Calculated properties

1. Cs2PdC2 (P-3m1): GGA-PBE elastic modulus C33 189.8 GPa, elastic modulus C44 4.06 GPa, Hill-averaged Poisson ratio 0.322
2. magnesium germanium nitride (P3m1): GGA-PBEsol elastic modulus C33 279.3 GPa, elastic modulus C44 54.96 GPa